Simulation summary

Formula & Symmetry & Case & experiment & Theory & Result \\
\hline
Rb5Mn2O8(O2)2 & P2_1/m & - & - & DFT (r2SCAN) & mass per unit volume 3.07 g/cm³; energy above the convex hull of competing phases 42 meV per atom; cohesive energy 3.78 eV/atom \\
tantalum ruthenium silicide (TaRuSi) & Pnma & - & - & r2SCAN, from the Fermi surface & ⟨ħω_p⟩ 3.15 eV \\
TiSi10P12 & P3m1 & - & - & DFT (r2SCAN) & ΔHf -0.25 eV/atom \\
nickel platinum silicide (NiPtSi2) & P2_1/m & (011) face & - & RPBE & hydrogen adsorption energy calculated with the RPBE functional -0.63 eV; CO adsorption energy using the revised PBE functional of Hammer, Hansen and Nørskov -0.50 eV; energy of adsorption of H minus that of CO using the Hammer–Hansen–Nørskov revised PBE (RPBE) functional -0.13 eV \\
Pr-Y-Au-Bi compound Pr4YAu2Bi & I4/mcm & - & - & r2SCAN+rVV10 & average volume per atom 29.2 Å³/atom \\
indium titanium telluride (In2TiTe4) & I-4 & - & - & r2SCAN+rVV10 & mass per unit volume 5.31 g/cm³; energy above the convex hull of competing phases 164 meV per atom; cohesive energy 3.33 eV/atom \\
LiCu4Cd6Ga5S16 & P2 & - & - & DFT (r2SCAN) & ΔHf -0.75 eV/atom \\
hafnium tantalum oxide (Hf3TaO6) & Cmm2 & - & - & DFT (r2SCAN) & net magnetization 0.00 μB/atom \\
Cs8Zn11GeS16 & P1 & no spin & - & DFT (r2SCAN) & calculated VBM–CBM gap 2.38 eV \\
Sr-Cu-Al compound SrCuAl3 & I4mm & (112) face & - & DFT (r2SCAN) & E_surf 1.01 J/m2 \\
KNO3 & R-3c & - & KNO3 (Pnma): cohesive energy 1804.1 kJ/mol (298 K); KNO3 (α, Pnma): density 2.11 g/cm³ (289 K) & r2SCAN+rVV10 & mass per unit volume 2.05 g/cm³; energy above the convex hull of competing phases 42 meV per atom; cohesive energy 3.93 eV/atom \\
beryllium zinc phosphide (BeZn2P6) & Pna2_1 & - & - & DFT (r2SCAN) & net magnetization 0.00 μB/atom \\